HgCd2ZnS3Se in No. 6 was studied in DFT (LDA) (remark: doubtful: it includes the strain energy of another functional's geometry), where its Cd3HgS3Se–Zn3HgS3Se mixing energy (Amm2 endmembers as reference) equals 14.62 meV/atom.